First-principles data

We ran HSE06+SOC on conduction-band electrons in CuMg14AlO16 (Pmmm, no. 47) and found that its highest power factor over relaxation time (300 K) is 2.5 ×10¹⁰ W/(m K² s), its highest power factor over relaxation time (600 K) is 6.9 ×10¹⁰ W/(m K² s) and its highest power factor over relaxation time (900 K) is 13 ×10¹⁰ W/(m K² s).
We ran r²SCAN+SOC on positive charge carriers (holes) in CdZnTeSe (I2_12_12_1, no. 24) (remark: The undoped crystal's own electrons and holes change the coefficient by 10 μV/K or more up to 10¹⁸ per cm³ at 900 K, and the second set's often at heavier doping and lower temperature too. Those values hang on the gap, and on giving electrons and holes the same relaxation time. r2SCAN usually makes a gap too narrow. HSE06 gives these bands a gap of 1.41 eV) and found that its highest power factor over relaxation time (with a coefficient of at least 100 microvolt per K, 600 K) is 18 ×10¹⁰ W/(m K² s).
We ran r²SCAN+SOC on positive charge carriers (holes) in In4SnS8 (R3m, no. 160) (remark: The undoped crystal's own electrons and holes change the coefficient by 10 μV/K or more up to 10¹⁸ per cm³ at 600 K and up to 10¹⁹ at 900 K, and the second set's often at heavier doping and lower temperature too. Those values, of which some even have their sign reversed, hang on the gap, and on giving electrons and holes the same relaxation time. r2SCAN usually makes a gap too narrow. HSE06 gives these bands a gap of 1.26 eV) and found that its highest power factor over relaxation time (300 K) is 21 ×10¹⁰ W/(m K² s), its highest power factor over relaxation time (600 K) is 31 ×10¹⁰ W/(m K² s) and its highest power factor over relaxation time (900 K) is 40 ×10¹⁰ W/(m K² s).
We ran HSE06+SOC on electrons in Ba4SbPO (I4mm) and found that its highest power factor over relaxation time (300 K) is 2.7 ×10¹⁰ W/(m K² s), its highest power factor over relaxation time (600 K) is 7.0 ×10¹⁰ W/(m K² s) and its highest power factor over relaxation time (900 K) is 11 ×10¹⁰ W/(m K² s).
When holes in Sr4Hf3TiO12 (P-1) is calculated with r²SCAN+SOC, the highest power factor over relaxation time (300 K) is 24 ×10¹⁰ W/(m K² s), the highest power factor over relaxation time (600 K) is 40 ×10¹⁰ W/(m K² s) and the highest power factor over relaxation time (900 K) is 47 ×10¹⁰ W/(m K² s).
When positive charge carriers (holes) in Ca(N3)2 (Fddd, no. 70) is calculated with r²SCAN+SOC, the highest power factor over relaxation time (300 K) is 27 ×10¹⁰ W/(m K² s), the highest power factor over relaxation time (600 K) is 35 ×10¹⁰ W/(m K² s) and the highest power factor over relaxation time (900 K) is 39 ×10¹⁰ W/(m K² s).
When conduction-band electrons in ZnAu2O4 (I4_1/a, no. 88) is calculated with r²SCAN+SOC (remark: The undoped crystal's own electrons and holes change the coefficient by 10 μV/K or more up to 10¹⁸ per cm³ at 900 K, and the second set's often at heavier doping and lower temperature too. Those values hang on the gap, and on giving electrons and holes the same relaxation time. r2SCAN usually makes a gap too narrow. HSE06 gives these bands a gap of 2.74 eV), the highest power factor over relaxation time (300 K) is 19 ×10¹⁰ W/(m K² s), the highest power factor over relaxation time (600 K) is 26 ×10¹⁰ W/(m K² s) and the highest power factor over relaxation time (900 K) is 27 ×10¹⁰ W/(m K² s).
We ran r²SCAN+SOC on positive charge carriers (holes) in CsNiCl3-type CsCdBr3 and found that its highest power factor over relaxation time (300 K) is 14 ×10¹⁰ W/(m K² s), its highest power factor over relaxation time (600 K) is 25 ×10¹⁰ W/(m K² s) and its highest power factor over relaxation time (900 K) is 30 ×10¹⁰ W/(m K² s).
When holes in BaScSe2F (P4/mmm) is calculated with r²SCAN+SOC, the highest power factor over relaxation time (with a coefficient of at least 100 microvolt per K, 300 K) is 3.8 ×10¹⁰ W/(m K² s) and the highest power factor over relaxation time (with a coefficient of at least 100 microvolt per K, 600 K) is 23 ×10¹⁰ W/(m K² s).
When conduction-band electrons in Ba2Ca3Bi4 (P2_1/c, no. 14) is calculated with r²SCAN+SOC (remark: The undoped crystal's own electrons and holes change the coefficient by 10 μV/K or more up to 10¹⁸ per cm³ at 300 K, up to 10²⁰ at 600 K and up to 10²⁰ at 900 K, and the second set's often at heavier doping and lower temperature too. Those values, of which some even have their sign reversed, hang on the gap, and on giving electrons and holes the same relaxation time. r2SCAN usually makes a gap too narrow. HSE06 gives these bands a gap of 0.31 eV), the highest power factor over relaxation time (300 K) is 9.0 ×10¹⁰ W/(m K² s), the highest power factor over relaxation time (600 K) is 16 ×10¹⁰ W/(m K² s) and the highest power factor over relaxation time (900 K) is 16 ×10¹⁰ W/(m K² s).
When conduction-band electrons in ZnGa2Te4 (P-42m, no. 111) is calculated with r²SCAN+SOC (remark: The undoped crystal's own electrons and holes change the coefficient by 10 μV/K or more up to 10¹⁸ per cm³ at 900 K, and the second set's often at heavier doping and lower temperature too. Those values hang on the gap, and on giving electrons and holes the same relaxation time. r2SCAN usually makes a gap too narrow. HSE06 gives these bands a gap of 1.08 eV), the highest power factor over relaxation time (with a coefficient of at least 100 microvolt per K, 300 K) is 6.6 ×10¹⁰ W/(m K² s).
When conduction-band electrons in Li3IrH6 (Pnma, no. 62) is calculated with r²SCAN+SOC, the highest power factor over relaxation time (300 K) is 6.5 ×10¹⁰ W/(m K² s), the highest power factor over relaxation time (600 K) is 18 ×10¹⁰ W/(m K² s) and the highest power factor over relaxation time (900 K) is 31 ×10¹⁰ W/(m K² s).